Compound  Space group  Method  Calculated band gap [eV]
Ba₃Nb₆Si₄O₂₆  P6̄2m  HSE06  3.9
Ca₇Cr₄O₁₆(PO₄)₂  P1  r2SCAN+U  2.3
ZnIn₂P₄  I4̄2d  r2SCAN+rVV10  1.0
calcium peroxide (CaO₂)  Pa3̄  HSE06  5.7
Ca₃Ge₂Cl₁₂  C2/m  HSE06  4.9
Be₂SiON₂  I4̄m2  HSE06  5.4
dolomite calcium magnesium carbonate  R3̄  DD-r2SCANH  9.8
Au2AlRhO4  P-3m1  HSE06  2.0